First-principles data

r2SCAN ΔSCF on r2SCAN+rVV10 geometries run on α-cristobalite SiO2(101) with 4.9 single silanols per nm², C atom (in C6H17HfN2O2; bonded to 2 H, N and C; one of 2 alike) of the adsorbed product of the step O-Hf(NEtMe)3* + H2O2 → O-Hf(NEtMe)2(OOH)* + HNEtMe (earlier: Hf(NEtMe)4 binds at O-H and loses NEtMe as HNEtMe), coverage 0.61 per nm² (remark: not checked against measurements; the product may have lower forms) finished: C 1s BE shift from C with 2 H, N and C as bonded neighbors in TEMAH vapor = -0.20 eV, initial-state part of the C 1s shift (relative to C bonded to 2 H, N and C in gaseous Hf(NEtMe)4) = 0.32 eV, final-state (screening) part of the C 1s shift (relative to C bonded to 2 H, N and C in gaseous Hf(NEtMe)4) = -0.52 eV